First-principles data

amorphous In-Ga-Zn-O (In:Ga:Zn = 1:3:6), In atom (bonded to 5 O; 2.74 Å from the defect) at interstitial H (charge +1; as a hydroxyl; nearest metals Zn at 2.2 Å, Zn at 2.4 Å, Ga at 2.4 Å, In at 2.7 Å and Zn at 2.8 Å)
functional: r2SCAN
remark: such values missed their lab check, which had only other elements; a learned potential made the glass
quadrupole coupling C_Q of ¹¹⁵In: -309 MHz
field-gradient asymmetry η: 0.13

the gas-phase abstraction Ru(chd)(CO)3 + F → Ru(cyclo[CH2CHCHCHCHCH])(CO)3 + HF, chd: 1,3-cyclohexadiene
functional: r2SCAN-D4//ωB97X-D3(BJ)
remark: the same calculation in ωB97M-V missed its lab check on transition metals' reaction enthalpies
reaction enthalpy at 298 K: -210.1 kJ/mol

AlH(CH₃)₂(ad) → Al(CH₃)₂(ad) + H(ad) on Al/Sc-terminated Al₃Sc(111) precovered with 5.2 × 10¹⁴ I atoms/cm², 1.16 nm² cell
functional: harmonic transition-state theory on optB88-vdW//rev-vdW-DF2
remark: the same calculation in rev-vdW-DF2 missed its lab check on clean surfaces' barriers; any barrier to entering the layer is left out
log10 of the reaction probability per collision from the gas (300 °C, if the layer doesn't block it): 0.0

magnesium monoxide (MgO), titanium-for-magnesium substitution (Ti(Mg)), charge +1, spin 1/2, about D4h symmetry, nucleus: O with 1 Ti at 2.09 Å and 5 Mg at 2.12 to 2.14 Å, 2.09 Å from the atom with the most spin, mean of 4 alike
functional: HSE06
isotropic ¹⁷O hyperfine coupling a: 0.91 MHz
axial ¹⁷O hyperfine coupling b (A∥ = a + 2b): -4.02 MHz
quadrupole coupling eQVzz/h of ¹⁷O: 0.81 MHz
field-gradient asymmetry η: 0.67
net spin on the atom (in its Voronoi cell): 0.028 electrons
net p spin on the atom (in its PAW sphere): 0.010 electrons

clean m-HfO₂(001), O atom (in C4H10AlO; bonded to C and Al, and to Hf of the surface) of reacted AlMe2(OiPr) (split into C4H10AlO (on Hf and O) and CH3 (on Hf)), coverage 0.95 per nm²
functional: r2SCAN+rVV10
remark: the surface is metastable, as it has a lower form; other products may be lower
bond length O-C: 1.49 Å
bond length O-Al: 1.81 Å
bond length O-Hf (to the surface): 2.27 Å
height above the adsorbate-free surface's top heavy atom: 1.0 Å

SiH₃CH₃* → SiH₂CH₃* + H* on Si-terminated Mo₃Si(110) with 8.9 Si/nm² preadsorbed, 1.35 nm² cell
functional: optB88-vdW//rev-vdW-DF2
remark: the same calculation in rev-vdW-DF2 missed its lab check on clean surfaces' barriers; the barrier may be too low, as DFT didn't follow the whole path; it binds differently on the clean surface
energy of the transition state less that on the clean surface, both relative to the gas: 0.97 eV

gas-phase insertion TaH3Cp2 + SiCl2 → TaH2(SiHCl2)Cp2
functional: r2SCAN-D4//ωB97X-D3(BJ)
remark: the same calculation in ωB97M-V missed its lab check on activation energies
activation enthalpy at 298 K (from separated reactants, singlet path): -64.2 kJ/mol

gallium zinc oxide (amorphous, 5 Ga per 1 Zn), O atom (bonded to 2 Ga and 1 Zn; 3.18 Å from the defect) at interstitial H (charge +1; as a hydroxyl; nearest metals Ga at 2.4 Å, Ga at 2.5 Å, Ga at 2.7 Å, Ga at 3.1 Å and Ga at 3.4 Å)
functional: LAK on r2SCAN geometries
remark: such values missed their lab check; a learned potential made the glass; includes a lasting rearrangement of the glass
quadrupole coupling C_Q of ¹⁷O: 5.49 MHz

aqueous [Ba(H2O)9]²⁺, tricapped trigonal prismatic, singlet
functional: B3LYP-D4/C-PCM with no outer waters
shortest bond length from Ba to water: 2.837 Å
longest bond length from Ba to water: 2.857 Å

hydrogen-covered 2×1 silicon (001) surface, band of the bend of SiH bonded to two Si (mixed with the bend of H bonded to two Si; the lower in wavenumber of 2 such; one mode per cell) at the reacting site after the step H* + H* → H2(g) (with both atoms from the first of two neighbouring top atoms that aren't dimerised (SiH-H and SiH-H); each site atom also has an outer H), 2.4 nm² cell
functional: r2SCAN+rVV10
remark: not checked against measurements; the product may have lower forms
infrared intensity (per cell, field normal to the surface): 0.1 km/mol

α-cristobalite SiO₂(101) surface with 4.9 single silanol groups/nm², reaction O-H* + ZrBr4 → O-ZrBr3* + HBr (first ligand exchange), 1.63 nm² cell
functional: HSE06-D3(BJ)//r2SCAN+rVV10 with a ωB97M-V cluster correction
remark: r2SCAN+rVV10 missed its lab check on barriers
activation barrier (from the adsorbed state): 0.83 eV
transition-state energy (relative to the separated reactants): -0.50 eV
reverse barrier (from an intermediate): 0.69 eV
overall barrier (largest rise from any state to a later one, desorption included): 0.83 eV

HfC (Fm-3m), interstitial Ag
functional: PBEsol on r2SCAN geometries
remark: not checked against measurements; it pushes an atom of C off its site
solution energy (against bulk Ag): 8.08 eV

amorphous InGaZnO4 of low density (5.53 g/cm³), O atom (neighbours Ga at 1.80 Å (which has 4 O), Ga at 1.83 Å (4 O), In at 2.17 Å (6 O)), defect-free, quenched sample 7, 1 eV broadening, energy scale calibrated to ZnO's measured peak
functional: LAK with a full core hole on r2SCAN geometries
remark: such values missed their lab check; a learned potential made the glass
onset of the O K-edge absorption (where the cross-section reaches 0.25 Mb): 532.59 eV
centroid of the O K-edge absorption (over 528 to 548 eV): 538.90 eV
peak energy of the O K-edge absorption (the only peak): 537.0 eV

ordered Mg₀.₂₅Zn₀.₇₅Se (P4̄3m, cubic), palladium-for-magnesium substitution (Pd(Mg)), an ordered alloy, with the pure elements as reservoirs
functional: r2SCAN with HSE06 band edges
remark: not checked against measurements
formation energy with Fermi level in mid gap: 3.71 eV
most stable charge with Fermi level in mid gap: 0.00 e

V_O+NH near the interface of amorphous La₂O₃ on amorphous SiO₂, 1.8 Å into the amorphous La2O3 from interface 1
functional: HSE06
remark: one site in one model; this method missed its lab check
isotropic N-14 hyperfine coupling of the atom with the most spin (charge state +1): 23.6 MHz

amorphous In-Ga-Zn-O (In:Ga:Zn = 3:2:1), O atom (neighbours Ga at 1.93 Å (which has 4 O), In at 2.04 Å (4 O), In at 2.20 Å (5 O), In at 2.50 Å (5 O); 2.03 Å from the defect) at an O vacancy (charge +2; the missing O was bonded to 1 In, 1 Ga and 1 Zn; nearest metals Ga at 2.1 Å, Zn at 2.1 Å, In at 2.2 Å, Ga at 3.1 Å and Ga at 3.3 Å), 1 eV broadening, energy scale calibrated to ZnO's measured peak
functional: LAK with a full core hole on r2SCAN geometries
remark: such values missed their lab check; a learned potential made the glass
onset of the O K-edge absorption (where the cross-section reaches 0.25 Mb): 532.00 eV
centroid of the O K-edge absorption (over 528 to 548 eV): 538.58 eV
peak energy of the O K-edge absorption (1st of 2 peaks): 533.4 eV
peak energy of the O K-edge absorption (2nd of 2 peaks): 537.4 eV

the gas-phase dissociative electron attachment e⁻ + NbCl5(py) → NbCl4(py) + Cl⁻, py: pyridine
functional: ωB97M-V//ωB97X-D3(BJ)
remark: not checked against measurements
thermochemical threshold energy at 0 K: -0.80 eV

gas-phase ligand-exchange reaction Sn(C₂H₅)Cl + Zn(C₂H₅)₂ → Sn(C₂H₅)₂ + Zn(C₂H₅)Cl
functional: collision-limit rate theory on ωB97M-V//ωB97X-D3(BJ)
remark: not checked against measurements; no saddle was found, and the real rate may be far lower
log10 of an upper bound on the reaction probability per collision (100 °C, high-pressure limit): -0.6
log10 of an upper bound on the reaction probability per collision (200 °C, high-pressure limit): -0.7
log10 of an upper bound on the reaction probability per collision (300 °C, high-pressure limit): -0.7
log10 of an upper bound on the reaction probability per collision (400 °C, high-pressure limit): -0.7

Ti5Si3 (P63/mcm), interstitial C, most stable site, C next to 6 Ti, C taken from CH4 with release of H2
functional: PBEsol on rescaled r2SCAN geometries
remark: not checked against measurements
solution energy (without zero-point energy): -0.71 eV
solution energy (with zero-point energy from r2SCAN): -1.26 eV

second transition state in the aqueous cleavage of the Si-O bond of Si(OSiH3)3-OH (a cluster model of SiO2) by water (helped by NH4⁺), 3 further explicit waters, etchant at 1 mol/L, associative path; at this point: Si-O breaks and H transfer
functional: B3LYP-D4/C-PCM
Si-O distance (bond to the leaving group): 1.869 Å
magnitude of the imaginary frequency: 365 cm-1

gaseous RhCp(CO)(SMe2), name: carbonyl(cyclopentadienyl)(dimethyl sulfide)rhodium
functional: binary-encounter-Bethe (BEB) theory on G0W0 levels//ωB97X-D3(BJ)
remark: not checked against measurements
total electron-impact ionization cross section at 50 eV: 32.2 Å²
total electron-impact ionization cross section at 70 eV: 33.7 Å²
total electron-impact ionization cross section at 100 eV: 32.7 Å²
total electron-impact ionization cross section at 200 eV: 25.9 Å²
total electron-impact ionization cross section at 500 eV: 15.2 Å²
total electron-impact ionization cross section at 1000 eV: 9.22 Å²

cubic diamond (carbon), substitutional oxygen (O(C)), charge -2, Cs but nearly C2v symmetry
functional: r2SCAN
mean distance from O to 2 C neighbours (for the defect's O): 1.366 Å
net spin moment: 0 μB

bare Ta(110) substrate, ordered monolayer of the phosphonic acid C12H11O3P (R-PO(OH)2 → RPO3H* + ½ H2, R = biphenyl-4-yl), 5.21 molecules per nm², 2 per cell
functional: BEEF-vdW on rev-vdW-DF2 geometries
remark: not checked against measurements; a proton has passed between the heads, so the equation gives their average form
reaction energy per molecule (from the uncoated surface and the gas, negative if favourable): -2.18 eV

β-Si3N4 (P63/m), C on Si's site next to Ti on Si's site, net spin 1 μB at charge -1 and 0 μB at charge -2, in a metastable form at charge -2
functional: DD-r2SCAN
remark: it has rearranged away from the named sites; a lower electronic state was found; such values missed their lab check
vertical emission energy if radiative (electron capture at charge -1): 0.14 eV
vertical photoionization energy (electron release from charge -2): 3.91 eV
vertical emission energy if radiative (hole capture at charge -2): 3.04 eV
vertical photoionization energy (hole release from charge -1): 6.82 eV

polar orthorhombic (Pca21) HfO₂ with Sn on 6.25% of the cation sites, (111) film at -2% biaxial strain, one quasi-random Hf30Sn2O64 cell
functional: r2SCAN+rVV10
mean polar displacement of the anions from their fluorite sites: 0.297 Å

amorphous In-Ga-Zn-O (In:Ga:Zn = 1:1:4), O atom (neighbours Zn at 1.90 Å (which has 4 O), Zn at 1.95 Å (4 O), Zn at 1.95 Å (3 O), Zn at 2.11 Å (4 O); 3.54 Å from the defect) at an O vacancy (charge +1; the missing O was bonded to 4 Zn; nearest metals Zn at 1.8 Å, Zn at 2.1 Å, Zn at 3.1 Å, Zn at 3.2 Å and In at 3.4 Å)
functional: HSE06 on r2SCAN geometries
remark: not checked against measurements; a learned potential made the glass; it may ionize in a larger cell; this form is never the stable one in HSE06
isotropic ¹⁷O hyperfine coupling: -46.5 MHz
principal ¹⁷O hyperfine value (smallest in size): -37.9 MHz
principal ¹⁷O hyperfine value (middle in size): -38.1 MHz
principal ¹⁷O hyperfine value (largest in size): -63.6 MHz

gallium zinc oxide (amorphous, 2 Ga per 1 Zn), Ga atom (neighbours O at 1.81, 1.83, 1.90 and 1.99 Å; nearest metal Zn at 2.73 Å; 4.68 Å from the defect) at an O vacancy (charge +1; the missing O was bonded to 2 Ga and 1 Zn; nearest metals Ga at 1.8 Å, Zn at 1.9 Å, Ga at 2.2 Å, Ga at 2.7 Å and Zn at 3.3 Å)
functional: HSE06 on r2SCAN geometries
remark: a learned potential made the glass; this form is never the stable one in HSE06
net s spin on the atom (in its PAW sphere): 0.003 electrons
net p spin on the atom (in its PAW sphere): 0.003 electrons
net d spin on the atom (in its PAW sphere): 0.001 electrons

InAlP₂ (P-4m2) doped with silicon to 6.8×10²⁰ cm⁻³ (6.25% of the indium sites), ordered alloy, periodic array of neutral dopants, at the undoped r2SCAN lattice, no spin-orbit coupling
functional: LAK on r2SCAN geometries
remark: not checked against measurements; the sampled k-points may miss some valleys
Fermi level above the conduction band edge (undoped host with as many electrons in jellium): 0.247 eV

adsorbate-free Cu(111), C atom (bonded to 2 H, N and C; one of 2 alike) of intact adsorbed SiH3(NEt2), coverage 1.14 per nm²
functional: r2SCAN+rVV10
shortest bond length C-H: 1.09 Å
longest bond length C-H: 1.10 Å
bond length C-N: 1.48 Å
bond length C-C: 1.52 Å
height above the adsorbate-free surface's top heavy atom: 2.9 Å

non-crystalline In₂O₃, In atom (bonded to 5 O and 1 H; to 6 O without the defect; 2.28 Å from the defect) at an O vacancy holding one H (charge +1; as H on metal; the missing O was bonded to 4 In; nearest metals In at 2.2 Å, In at 2.3 Å, In at 2.3 Å, In at 2.6 Å and In at 3.9 Å)
functional: r2SCAN
remark: not checked against measurements; a learned potential made the glass; without the cell's charged background, about 0.2 eV higher per unit of positive charge; with the core hole its sign may differ
initial-state In 1s binding-energy shift (relative to its element's mean in the defect-free film): 0.47 eV
initial-state In 1s binding-energy shift (relative to the same atom without the defect): 0.34 eV

3C-carborundum (F4̄3m, cubic), manganese in an interstitial position (Mnᵢ), charge +1, no free-carrier scattering
functional: HSE06 (partly with r2SCAN force constants) + T-matrix and Boltzmann transport
remark: the same calculation in r2SCAN missed its lab check on dopants that give free carriers; the defect's scattering is probably a little low; may not be converged in the phonon mesh
threshold defect concentration (lowering the lattice thermal conductivity at 300 K by 10%): 7.1e+18 cm⁻³
threshold defect concentration (lowering the lattice thermal conductivity at 300 K by 50%): 1e+20 cm⁻³

glassy WO₃, reaction W-O + HF → W-F + H-O of one molecule with one W-O bond, at one 1.76 Å bond picked for a low product, with the attacked W bonded to 5 O, and the leaving O to 2 W at an angle of 126° to the bond
functional: r2SCAN+rVV10
remark: this method missed its lab check on reaction energies; a learned potential made the glass; its cells are open ones, with large voids; the search is unsure in glasses with a metal; the molecule falls apart with no barrier
free energy of reaction (each gas at 1 bar, 25 °C): -0.90 eV
free energy of reaction (each gas at 1 bar, 400 °C): -0.32 eV
free energy of reaction (each gas at 1 bar, 900 °C): 0.42 eV